## C₅Zr₆ in C2/m, monoclinic, keeping the Ti₆C₅ lattice
optB86b-vdW results
density of states within about 0.4 eV of the Fermi level: 0.248 states/eV per atom

## AlTaV in Imma, orthorhombic
HSE results
density of states within about 0.4 eV of the Fermi level: 0.548 states/eV per atom

## NbS₂Se₂W in Amm2, orthorhombic
rVV10 results
density of states within about 0.4 eV of the Fermi level: 0.498 states/eV per atom
highest zone-centre vibration of the computed cell: 377.0 cm⁻¹

## N₃NbTiZr in P3̄m1, trigonal
r²SCAN results
density of states within about 0.4 eV of the Fermi level: 0.300 states/eV per atom

## CaZn in Pm3̄m, cubic
HISS results
density of states within about 0.4 eV of the Fermi level: 0.546 states/eV per atom
highest zone-centre vibration of the computed cell: 171.7 cm⁻¹

## AlGaIn₄N₄Sb₂ in P1, triclinic
rev-vdW-DF2 results
density of states within about 0.4 eV of the Fermi level: 0.222 states/eV per atom

## titanium monoaluminide in Cmcm, orthorhombic
r²SCAN results
density of states within about 0.4 eV of the Fermi level: 0.756 states/eV per atom
highest zone-centre vibration of the computed cell: 433.8 cm⁻¹

## PtPdAgIn in Cmm2
BEEF-vdW results
density of states within about 0.4 eV of the Fermi level: 0.330 states/eV per atom

## ZnHf2In3 in P2/m
r²SCAN results
density of states within about 0.4 eV of the Fermi level: 0.361 states/eV per atom
highest zone-centre vibration of the computed cell: 184.6 cm⁻¹

## FeB-type titanium monoboride
r2SCAN+rVV10 results
density of states within about 0.4 eV of the Fermi level: 0.489 states/eV per atom

## AlIr in P4/mmm, tetragonal
HSE results
density of states within about 0.4 eV of the Fermi level: 0.214 states/eV per atom

## Al3Co4Si4 in I-43m, on the lattice of Mg3Co4Si4
r²SCAN results
density of states within about 0.4 eV of the Fermi level: 0.363 states/eV per atom